DFT results

- Ag8Sb (space group I4/mmm): WC density of states within about 0.2 eV of the Fermi energy 0.271 states/eV per atom
- Co$_{2}$Ag$_{2}$Cu (space group C2/m, No. 12), (001) surface plane, 11.0 Å film: HSE06 work function 4.09 eV
- Na2Nb2Se3S (space group P3m1), neutral S vacancy, 32-atom cell: HSE06 average outward relaxation of the first-neighbor shell around the defect -0.025 Å, greatest distance moved by any host atom 0.068 Å
- HfPb$_{5}$O$_{8}$ (space group P1, No. 1), middle pair: r²SCAN+rVV10+SOC (remark: doubtful: it includes the strain energy of another functional's geometry) binding energy E$_{b}$ of the defect pair (negative for attraction) 2.587 eV
- Cr3Si-type Nb$_{3}$Rh: r²SCAN-L density of states within about 0.4 eV of the Fermi energy 0.908 states/eV per atom
- AlB2-type zirconium diboride: LDA (VWN) density of states within about 0.4 eV of the Fermi energy 0.105 states/eV per atom
- Y$_{4}$SiPSe$_{2}$ (space group P2/m, No. 10): r²SCAN bulk modulus B$_{0}$ 79 GPa
- Ca5Sn2Sb (space group Fmmm), Pb substituting for Sn, 1 in 8: HSE06 density of states within about 0.4 eV of the Fermi energy 0.247 states/eV per atom